We ran RPBE on CsCl-type HfRu and found that its bulk modulus is 186 GPa.